H-decorated Pt_Si near the (001) Si–Si3N4 interface, 3.9 Å into the Si from interface 1 by HSE06 (remark: one site in one model; not checked against measurements) → binding energy (positive if bound) relative to interstitial H 8.5 Å into the Si (Fermi level at the VBM of Si) 0.75 eV, binding energy (positive if bound) relative to interstitial H 8.5 Å into the Si (Fermi level at mid-gap of Si) 1.12 eV, binding energy (positive if bound) relative to interstitial H 8.5 Å into the Si (Fermi level at the CBM of Si) 1.49 eV
HCOOH* → CHOH* + O* on Mo(321) precovered with 9.0 CO/nm², 1.11 nm² cell by rev-vdW-DF2 (remark: the layer has a lower arrangement that the search missed; the barrier may be too high, as the path starts above the reactants' lowest state; the layer rearranges into a higher form than its reference, and a lower one may exist; the search may have missed a lower arrangement of the layer) → O-C distance in the transition state (breaking bond) 1.82 Å, magnitude of the transition state's imaginary frequency (rigid slab) 373 cm-1, net Bader charge on the adsorbate in the transition state -1.07 e, zero-point correction to the forward barrier -0.06 eV
6-cation-layer free-standing (001) slab of α-PbO2-structured TiO2 (Pbcn), indexed on a 4.5 × 5.5 × 4.9 Å cell, 2×1 cell, with 3 H2O taken up on each face per 50 Å² cell by PBEsol on r2SCAN+rVV10 geometries (remark: not checked against measurements; sensitive to the arrangement of H) → magnitude of the difference between its faces' vacuum levels 0.00 eV
the reaction CH3CH(CH3)OH* → CH3CH(CH2)OH* + H* on Ru(0001) precovered with 1.3 cod per nm², 1.59 nm² cell, cod: 1,5-cyclooctadiene by harmonic transition-state theory on rev-vdW-DF2 (remark: this method missed its lab check on clean surfaces' barriers; may be too fast, as any rise to the separated fragments isn't counted) → log10 of the forward rate constant in s⁻¹ (200 °C) 5.7, log10 of the forward rate constant in s⁻¹ (300 °C) 6.8, log10 of the forward rate constant in s⁻¹ (400 °C) 7.6
cubic MgZn7Se8 (space group F-43m, cubic), tungsten in an interstitial position, an ordered alloy by HSE06 (remark: a lower state may be missing; this method missed its lab check) → highest stable charge 3 e, lowest stable charge 0.00 e
InAl3P4 (space group P-43m), Sn on P's site, an ordered alloy by DD-RSH-CAM (remark: a charge may not be stable; this method missed its lab check) → highest stable charge 2 e
aqueous-phase reaction of OH⁻ with SiH2F-SiH3 (Si cluster model) that breaks the Si-Si bond, 3 further explicit waters, etchant at 1 mol/L, associative path by ωB97M-V/SMD//B3LYP-D4 (remark: this method missed its lab check; the change with temperature is unreliable; rough, as its top isn't a saddle) → Gibbs energy barrier at 80 °C (largest rise from the reactants or any minimum reached first) 40.6 kJ/mol, log10 of the Eyring rate per bond in s⁻¹ (80 °C, 1 mol/L of etchant) 6.9
amorphous InGaZnO4 with 6.9 OH per nm², F atom (in F4W; bonded to W; accepting an H bond from O; one of 3 alike) of the adsorbed product of the step O-H* + O-WF5* → (O)2WF4* + HF (earlier: WF6 binds at O-H and loses F as HF), coverage 0.86 per nm² by HSE06 ΔSCF on r2SCAN+rVV10 geometries (remark: not checked against measurements; one small patch, and a learned potential made the glass; the surface is metastable, as it has a lower form; the product may have lower forms) → core-level F 1s binding-energy shift (relative to F bonded to W in gaseous WF6) -3.45 eV
the aqueous cleavage of the Si-N bond of Si(NH2)F2-NHSiH3 (a cluster model of silicon nitride) by H2F3⁻, 3 further explicit waters, etchant at 1 mol/L, associative path by ωB97M-V/C-PCM//B3LYP-D4 (remark: this method missed its lab check; another path, with a much lower barrier, may be taken instead; ωB97M-V's Si-N barriers are far below those from measured etch rates) → Gibbs energy barrier at 25 °C (largest rise from the reactants or any minimum reached first) 44.5 kJ/mol, log10 of the Eyring rate per bond in s⁻¹ (25 °C, 1 mol/L of etchant) 5.0
NH2 on Ge(111) whose top Ge atoms each carry one H, coverage 0.80 per nm², intact by r2SCAN+rVV10 (remark: at best metastable, as a reacted form is lower in r2SCAN+rVV10; a bond of the surface opens) → net Bader charge on the adsorbate -0.48 e, vacuum level shift on adsorption -0.31 eV, magnitude of the adsorbate's Hirshfeld spin moment 0.13 μB
dried amorphous SiO2, with strained, exposed Si and 1.4 free OH per nm², reaction O-H* + InMe3 → O-InMe2* + CH4 (first ligand exchange), 1.45 nm² cell by HSE06-D3(BJ)//r2SCAN+rVV10 with a ωB97M-V cluster correction (remark: not checked against measurements; one patch of a glass that a learned potential made) → reaction energy (from the separated reactants to the separated products) -1.72 eV, reaction energy (from the separated reactants to the adsorbed products, before desorption) -1.87 eV, desorption energy of the gaseous product 0.15 eV
amorphous Ga-Zn oxide (Ga:Zn = 2:1), O atom (neighbours Ga at 1.92 Å (which has 5 O), Ga at 1.94 Å (3 O), Zn at 2.02 Å (4 O), Zn at 2.05 Å (4 O); 2.94 Å from the defect) at an O vacancy holding one H (charge +1; as H on metal; the missing O was bonded to 2 Ga and 2 Zn; nearest metals Ga at 2.2 Å, Zn at 2.4 Å, Ga at 2.4 Å, Zn at 2.6 Å and Ga at 3.5 Å) by HSE06 ΔSCF on r2SCAN geometries (remark: not checked against measurements; a learned potential made the glass; without the cell's charged background, about 0.2 eV higher per unit of positive charge) → core-level O 1s binding-energy shift (relative to its element's mean in the defect-free film) -0.02 eV
reaction Rh(EtCp)(CO)2* → Rh(EtCp)(CO)* + CO* on Rh(111) precovered with 1.3 (EtCp) per nm², 1.57 nm² cell by rev-vdW-DF2 (remark: this method missed its lab check on clean surfaces' barriers; the clean surface's value is doubtful) → energy of the transition state less that on the clean surface, both relative to the gas -0.04 eV
hydroxylated wurtzite ZnO(0001), with 5.6 bridging OH per nm², O atom (in HO2; bonded to O, and to Zn of the surface; accepting an H bond from O) of reacted H2O2 (split into HO2 (on Zn) and H (on O)), coverage 0.92 per nm² by r2SCAN on r2SCAN+rVV10 geometries (remark: the slab has an unscreened polarization field; other products may be lower) → Bader charge of O (ground state) -0.65 e
transition state for diffusion of F into the Mo/Si-terminated tetragonal MoSi2(110) surface, 1.9 F atoms/nm², between its most stable site on the surface and that 2.15 to 4.3 Å deep by rev-vdW-DF2 (remark: the saddle leads to a state with a displaced host atom) → largest displacement of a host atom 1.13 Å, strain energy of the host lattice 2.60 eV
SiO2 layer on the 4H-SiC(11-20) surface, C atom (bonded to 3 Si at 1.77 to 1.79 Å; 2.2 Å from the defect's centre; 0.7 Å into the 4H-SiC from the interface) at a Si vacancy with added 2 H (charge -2; 2.2 Å into the 4H-SiC from the interface) in a stack by PBEsol ΔSCF on HSE06 geometries (remark: atoms' shifts narrowly missed their lab check; one small model of the interface) → core-level C 1s binding-energy shift (relative to the mean line inside the 4H-SiC without the defect) -2.40 eV, initial-state part of the C 1s shift (relative to the mean line inside the 4H-SiC without the defect) -2.55 eV, final-state (screening) part of the C 1s shift (relative to the mean line inside the 4H-SiC without the defect) 0.15 eV
fluorinated (001)-oriented m-HfO2 slab with 7.6 bridge-bonded F atoms per nm², surface Hf atom (bonded to 4 O and 2 F, and to O of the adsorbate; 1.1 Å below the adsorbate-free surface's top heavy atom; one of 2 alike) beside intact adsorbed Mo(CO)6, coverage 0.95 per nm² by PBEsol ΔSCF on r2SCAN+rVV10 geometries (remark: its lab check passed, but had no case like this; one of several forms of this termination; the surface is metastable, as it has a lower form; its calibration, in a metal, may not carry over; less sure for a transition metal in a compound) → core-level Hf 4f7/2 binding energy (from the vacuum level of the adsorbate-free surface, calibrated to one measured line) 22.29 eV
AlH3(N(CH3)3) adsorbed on Al-terminated θ-CuAl2(001) precovered with 3.3 (Cp) per nm², 1.83 nm² cell by optB88-vdW//rev-vdW-DF2 (remark: the same calculation in rev-vdW-DF2 missed its lab check on clean surfaces; the surface itself rearranges; an adsorbed state may be short-lived; the search may have missed a lower arrangement of the layer) → adsorption energy (negative if bound) -1.09 eV
cubic NiAl (nickel monoaluminide) (space group Pm-3m, cubic), random substitution of aluminum by germanium, 11.8 per 100 lattice sites, or 24% of the Al sites by PBEsol → shortest distance from Ge to the nearest Ge 2.91 Å, shortest distance from Ge to the nearest Al 2.78 Å, shortest distance from Ge to the nearest Ni 2.40 Å, shortest distance from Al to the nearest Al 2.77 Å, shortest distance from Al to the nearest Ni 2.43 Å, shortest distance from Ni to the nearest Ni 2.70 Å
polar orthorhombic (Pca21) HfO2 with Ba on 6.25% of the cation sites and compensating vacancies on 3.12% of the O sites, (001) film at 0% biaxial strain, one quasi-random Hf30Ba2O62 cell, uniform polarization reversal with oxygen crossing the cation planes, through Pbcm by r2SCAN (remark: the same calculation in r2SCAN+rVV10 missed its lab check; real films switch at far lower fields) → intrinsic coercive field from the path's steepest slope (forward) 18.5 MV/cm, intrinsic coercive field from the path's steepest slope (backward) 18.3 MV/cm
La2O3(0001) (hexagonal, hydroxylated, 10.0 OH/nm²), surface O atom (bonded to 3 La, and to W of the adsorbate; 0.7 Å below the adsorbate-free surface's top heavy atom) beside the adsorbed product of the step O-H* + WF6 → O-WF5* + HF, coverage 0.83 per nm² by r2SCAN on r2SCAN+rVV10 geometries (remark: one of several forms of this termination; the surface is metastable, as it has a lower form; the product may have lower forms; a little less sure, as it converged slowly) → Bader charge of O (with the core hole, counting its charge) -0.73 e
an N dangling bond (backed by two Si) with Se in place of the N near the interface of Si2N2O on Si(001), 0.4 Å into the amorphous Si2N2O from interface 1 by HSE06 (remark: one site in one model; not checked against measurements) → passivation reaction energy (negative if exothermic) exchanging atoms with trigonal Se and N2 molecules (Fermi level at mid-gap of Si) 1.28 eV
amorphous TiSi2O6, one Kr atom, at one cell's lowest site, centred 3.05 Å from the nearest atom of the undisturbed glass, closest contact Kr to O 3.16 Å by PBE0-D3(BJ) on r2SCAN+rVV10 geometries (remark: not checked against measurements; a learned potential made the glass) → solution energy (from the free gas, negative if bound) -0.26 eV
bare Ag(111), C atom (in C2H5Zn; bonded to 3 H and C) of the adsorbed product of the step ZnEt2 → ZnEt* + Et*, coverage 0.87 per nm² by r2SCAN+rVV10 (remark: the product may have lower forms) → shortest bond length C-H 1.09 Å, longest bond length C-H 1.10 Å, bond length C-C 1.53 Å, height above the adsorbate-free surface's top heavy atom 4.0 Å
Si (silicon), substitutional antimony complexed with substitutional gold, charge -1, spin 1/2, about Cs symmetry, nucleus: Si with 3 Si at 2.32 to 2.37 Å and 1 Au at 2.37 Å, 2.37 Å from the atom with the most spin, mean of 2 alike by PBEsol on HSE06 geometries → net spin on the atom (in its Voronoi cell) 0.142 electrons
single Cu adatom on single-layer WS2 with its in-plane lattice constant expanded by 3% in both directions by HSE06+D3(BJ)//r2SCAN+rVV10 (remark: the same calculation in r2SCAN+rVV10 missed its lab check on metal adatoms) → adsorption energy from the free atom (negative if bound) -1.250 eV
YF3(010) plus one YF3 unit, reaction Y(CH3)3* → Y(CH3)3(g) at the added Y atom (originally bonded to 6 F), 1.66 nm² cell by RPBE//r2SCAN+rVV10 (remark: not checked against measurements) → desorption energy of the etch product 0.83 eV
β-Si3N4(0001) surface terminated with 6.0 NH2 and 6.0 NH per nm², band of the wag of NH2 bonded to Hf and Si (one mode per cell) at the reacting site after the step N-H* + Hf(NMe2)4 → N-Hf(NMe2)3* + HNMe2, 1.5 nm² cell by r2SCAN+rVV10 (remark: such values missed their lab check in r2SCAN+rVV10; the product may have lower forms) → harmonic wavenumber with D in place of H 677 cm-1
Pb on Ga's site in free-standing monolayer GaSe by HSE06 (remark: not checked against measurements) → formation energy when neutral (from fcc Pb and solid Ga) 1.97 eV
paraguanajuatite (bismuth(III) selenide), zirconium-for-bismuth substitution by r2SCAN+rVV10 with HSE06 band edges (remark: a further charge may be stable; this method missed its lab check) → highest stable charge 1 e, lowest stable charge 0.00 e
hexagonal Ti (titanium) (space group P63/mmc, hexagonal), freestanding 0.93 nm (0001) film, 4 atomic layers by RPBE on rescaled r2SCAN geometries (remark: this method missed its lab check on elements' work functions; the relaxation wasn't fully converged) → work function 4.00 eV
monoclinic zirconium dioxide (space group P21/c, monoclinic), tellurium-for-oxygen substitution, charge +1, spin 1/2, on the O site with 3 Zr at a mean 2.09 Å, about C1 symmetry, nucleus: O with 4 Zr at 2.09 to 2.38 Å, 2.87 Å from the atom with the most spin by r2SCAN on HSE06 geometries (remark: this charge is never the stable one) → quadrupole coupling eQVzz/h of ¹⁷O -1.09 MHz, net spin on the atom (in its Voronoi cell) 0.014 electrons